Calculated properties

| Formula | Symmetry | Theory | Onset of direct absorption at 1 per μm [eV] | Theoretical onset above band gap [eV] | Onset of direct absorption at 10 per μm [eV] | Direct absorption at 589 nm [per μm] | Efficiency of an ideal solar cell 0.5 μm thick by direct absorption [%] |
|---|---|---|---|---|---|---|---|
| triclinic C$_{22}$H$_{24}$N$_{2}$O$_{6}$S | #1 | r2SCAN+rVV10 shifted to the HSE06 gap | 3.34 | 0.02 | 3.35 | 0.00 | 1.4 |
| triclinic copper ultraphosphate (CuP$_{4}$O$_{11}$) | #2 | r2SCAN shifted to the HSE06 gap | 5.55 | 0.84 | 5.64 | 0.00 | 0.0 |
| monoclinic CaLaCrTaO$_{6}$ | #7 | r2SCAN+U shifted to the HSE06 gap | 3.05 | 0.13 | 3.32 | 0.00 | 4.1 |
| trigonal K$_{3}$Li$_{2}$PbF$_{9}$ | #164 | r2SCAN shifted to the HSE06 gap | 4.58 | 0.69 | 5.17 | 0.00 | 0.0 |
| orthorhombic InTa$_{2}$F$_{11}$ | #72 | r2SCAN shifted to the HSE06 gap | 4.12 | 0.09 | 4.32 | 0.00 | 0.0 |
| C12H13N3O5 | P-1 | r2SCAN+rVV10 shifted to the HSE06 gap | 4.10 | 0.00 | 4.11 | 0.00 | 0.0 |
| Pu3TeCl7 | P3m1 | r2SCAN+rVV10 shifted to the HSE06 gap | 2.79 | 0.07 | 3.11 | 0.00 | 7.1 |
| triclinic V$_{2}$O$_{3}$F$_{3}$ | #1 | r2SCAN+U shifted to the HSE06 gap | 2.84 | 0.02 | 3.03 | 0.00 | 6.4 |
| orthorhombic Ba$_{2}$BeO$_{3}$ | #64 | r2SCAN shifted to the HSE06 gap | 4.51 | 0.21 | 5.12 | 0.00 | 0.0 |
| rhombohedral Rb$_{4}$LiI$_{5}$ | #166 | r2SCAN shifted to the HSE06 gap+SOC | 4.50 | 0.04 | 5.47 | 0.00 | 0.0 |
| monoclinic Na$_{2}$Lu(CO$_{3}$)(PO$_{4}$) | #11 | r2SCAN shifted to the HSE06 gap | 7.38 | 1.02 | 8.26 | 0.00 | 0.0 |
| Zn(NH3)2Cl2 | Ima2 | r2SCAN+rVV10 shifted to the HSE06 gap | 5.97 | 0.07 | 6.93 | 0.00 | 0.0 |
| monoclinic Fr$_{2}$AmO$_{2}$F$_{4}$ | #12 | r2SCAN shifted to the HSE06 gap | 5.03 | 1.31 | 5.35 | 0.00 | 0.0 |
| LaInMo2O8 | P-3m1 | r2SCAN+U shifted to the HSE06 gap | 4.08 | 0.02 | 4.40 | 0.00 | 0.0 |
| PS | P21/c | r2SCAN+rVV10 shifted to the HSE06 gap | 3.39 | 0.24 | 3.74 | 0.00 | 1.7 |
| triclinic C$_{17}$H$_{23}$Cl$_{2}$N$_{3}$O$_{2}$Zn | #1 | r2SCAN+rVV10 shifted to the HSE06 gap | 3.99 | 0.16 | 4.15 | 0.00 | 0.0 |
| monoclinic C$_{6}$H$_{8}$N$_{2}$ | #14 | r2SCAN+rVV10 shifted to the HSE06 gap | 4.25 | 0.24 | 5.06 | 0.00 | 0.0 |
| La2Zr2O5Se2 | I4/mmm | r2SCAN shifted to the HSE06 gap | 3.25 | 0.48 | 4.16 | 0.00 | 2.9 |
| triclinic C$_{28}$H$_{40}$NiO$_{2}$P$_{2}$ | #2 | r2SCAN+rVV10 shifted to the HSE06 gap | 3.85 | 0.09 | 3.92 | 0.00 | 0.2 |
| monoclinic Ca$_{3}$PbBr$_{6}$Cl$_{2}$ | #12 | r2SCAN+rVV10 shifted to the HSE06 gap | 4.70 | 0.12 | 5.02 | 0.00 | 0.0 |
| rhombohedral Ba$_{3}$Ta$_{2}$O$_{8}$ | #166 | r2SCAN shifted to the HSE06 gap | 6.34 | 0.27 | 6.81 | 0.00 | 0.0 |
| monoclinic La(SeO$_{3}$)F | #14 | r2SCAN shifted to the HSE06 gap | 5.46 | 0.07 | 5.87 | 0.00 | 0.0 |
| trigonal BaSrZnF$_{6}$ | #163 | r2SCAN shifted to the HSE06 gap | 8.53 | 1.08 | 9.07 | 0.00 | 0.0 |
| CaAg2(SeO3)2 | C2/m | r2SCAN shifted to the HSE06 gap | 3.78 | 0.18 | 4.55 | 0.00 | 0.3 |
| tetragonal RbNbO(AsO$_{4}$)Cl | #129 | r2SCAN shifted to the HSE06 gap | 5.00 | 0.19 | 5.48 | 0.00 | 0.0 |
| monoclinic Ba$_{7}$Sr$_{5}$Mo$_{4}$N$_{16}$ | #4 | r2SCAN shifted to the HSE06 gap | 3.16 | 0.09 | 3.49 | 0.00 | 3.0 |
| monoclinic ThVO$_{4}$Cl | #12 | r2SCAN shifted to the HSE06 gap | 4.47 | 0.45 | 4.71 | 0.00 | 0.0 |
| monoclinic Al$_{2}$VCl$_{8}$ | #15 | r2SCAN+U+rVV10 shifted to the HSE06 gap | 5.55 | 0.94 | 6.54 | 0.00 | 0.0 |
| orthorhombic BiMgF$_{5}$ | #71 | r2SCAN shifted to the HSE06 gap | 5.38 | 0.55 | 6.05 | 0.00 | 0.0 |
| orthorhombic RbGdZnS$_{3}$ | #63 | r2SCAN+rVV10 shifted to the HSE06 gap | 3.76 | 0.15 | 4.02 | 0.00 | 0.4 |
| tetragonal Pd$_{2}$OF$_{2}$ | #141 | r2SCAN shifted to the HSE06 gap | 2.92 | 0.00 | 3.09 | 0.00 | 5.5 |
| hexagonal Ba$_{3}$Te$_{2}$O$_{9}$ | #194 | r2SCAN shifted to the HSE06 gap | 4.83 | 0.34 | 5.57 | 0.00 | 0.0 |